## TaVCu6Zn4 (No. 139)
PET-OMAD-S (machine-learned potential) results
lowest optical phonon at the zone centre (negative if imaginary): 86.90 cm⁻¹

## ordered Cd0.25Hg0.75Te (No. 121), at 2 GPa
DFT-HSE06 results
theoretical band gap: 0.43 eV

## Li2SrPbP2 (No. 164)
DFT-PBEsol results
remark: without LO-TO splitting
highest zone-center phonon: 379 cm⁻¹

## HfZrCTe (No. 186)
DFT-r2SCAN results
volume: 17.9 Å³ per atom

## ordered PbSe0.5Te0.5 (No. 25), +2.4% uniaxial strain along [010], other dimensions held
PET-MAD-S 1.6 (machine-learned potential) results
lowest optical phonon at the zone centre (negative if imaginary): -58.16 cm⁻¹

## Ca2SbI (No. 166)
DFT-HSE06 results
volume: 35.2 Å³ per atom

## Ga4Al3PAs6 (No. 160)
GW (G₀W₀@r2SCAN) results
theoretical smallest direct gap: 2.047 eV

## Ba3PbTa2O9 (No. 164)
MACE-MPA-0 (machine-learned potential) results
elastic constant C44: 42.43 GPa
Poisson's ratio (Hill average): 0.310
longitudinal speed of sound in a polycrystal: 4.798 km/s
transverse speed of sound in a polycrystal: 2.516 km/s
elastic Debye temperature: 329.3 K

## Ag2HgSnS3Se (No. 8), +2% uniaxial strain along [010]
PET-MAD-S 1.6 (machine-learned potential) results
remark: without LO-TO splitting
highest zone-center phonon: 316 cm⁻¹

## Li3Zn (No. 194)
DFT-PBEsol results
volume: 16.2 Å³ per atom

## ordered InP0.25Sb0.75 (No. 156)
PET-OMat-S (machine-learned potential) results
lowest optical phonon at the zone centre (negative if imaginary): 24.47 cm⁻¹

## Ta5Rh (P4/mmm), -1% biaxial strain in the (001) plane
DFT-HSE06 results
theoretical band gap: 0.00 eV